DFT results

TASK on r2SCAN geometries predicts that β-Ga2O3:Ta (C2/m, [Ta] = 9.5×10²⁰ cm⁻³, on 2.5% of Ga sites) (periodic array of neutral dopants, site beside 6 O, at the undoped r2SCAN lattice, no spin-orbit coupling) (remark: not checked against measurements) has a theoretical mean energy of the majority-spin Ta d level in the gap (above the valence band edge) of 3.65 eV, a theoretical bottom of the majority-spin Ta d level in the gap (above the valence band edge) of 3.64 eV, a theoretical top of the majority-spin Ta d level in the gap (above the valence band edge) of 3.66 eV, a filling of the majority-spin Ta d level in the gap of 100 % and a share on Ta of the majority-spin Ta d level in the gap of 78 %.